First-principles data

GdNi4Al (Cmmm) by DFT-r2SCAN -> max. atomic moment 7.04 μB, magnetization 0.99 T, magnitude of the spin polarisation P at the Fermi energy 22 %, E(lowest non-FM order) − E(FM) 6 meV per magnetic atom
Cu11IrNi14Co18 (R-3m), (0001) face by DFT-r2SCAN (remark: on the IrCu3 side of (0001), C next to Ir, H to Cu and Ir) -> dissociative chemisorption energy of CH4 with fragments on neighbouring sites at the r²SCAN level -0.12 eV
Ir4Ba3Ge16 (I4/mmm), (116) face by r2SCAN+rVV10 -> specific surface energy 0.99 J m⁻²
ZnBeAsI (Pna21), (010) face, against: water by r2SCAN+rVV10 -> ionization potential (semilocal DFT) 5.62 eV, χ (semilocal DFT) 3.05 eV
MgSc2Ga2O7 (P63mc), (11-20) surface by DFT-r2SCAN -> specific surface energy 1.41 J m⁻²
Ta2Cs3As4O12Cl (P-3) by DFT-HSE06 -> computed E_g 4.43 eV
AlSc3O6 (R-3), (21-34) face by DFT-r2SCAN -> specific surface energy 1.51 J m⁻²
Gd4O9 (Cm) by r2SCAN+rVV10 (remark: the magnetic order is undecided) -> max. atomic moment 6.85 μB, magnetization 0.00 T, E(lowest non-FM order) − E(FM) -2 meV per magnetic atom
Co5Si (Pmmn) by DFT-r2SCAN -> bulk modulus 192 GPa
Ta2Ti2Cu3NaO12 (Pn-3) by DFT-r2SCAN -> computed E_g 0.00 eV
Zn13K2Te14 (P-4m2) by DFT-r2SCAN -> mean specific surface energy of the Wulff polyhedron 0.22 J m⁻², fractional area of the dominant set of symmetry-equivalent faces on the Wulff polyhedron 53 %, flatness of the Wulff polyhedron 2.35, elongation of the crystal's equilibrium form 1, particle sphericity from the Wulff construction 0.76, 5 nm particle formation energy -0.560 eV atom⁻¹
MoN (Pm-3m) by DFT-r2SCAN -> volumetric mass density 7.98 g/cm3, cohesive energy 5.65 eV atom⁻¹, total DOS at the Fermi energy 0.38 per eV per atom; vs observed: MoN (phase not stated): density 9180 kg/m³
Ti3Zr2Si4 (Pnma) by DFT-r2SCAN -> formation energy from the elements -0.96 eV atom⁻¹
HfTaTe (P4/nmm) by r2SCAN+rVV10 -> atomic volume 22.9 Å³ per atom
Cd2PI (I-42d) by DFT-r2SCAN -> formation energy from the elements -0.40 eV atom⁻¹
AlPd3NiSi3 (R3), (3-1-21) face, no spin by DFT-r2SCAN -> specific surface energy 0.95 J m⁻²